Task: estimate the r2SCAN with HSE06 band edges result for a tantalum vacancy in Ba3CdTa2O9 (No. 164).
Answer: emission width at 300 K (hole capture at charge -2) 0.75 eV

Task: estimate the r2SCAN+rVV10 with HSE06 band edges result for a cobalt substitutional on cadmium in CdBeTe2 (No. 122) (at the chemical potential limit most favorable to the defect).
Answer: formation energy with Fermi level in mid gap 0.46 eV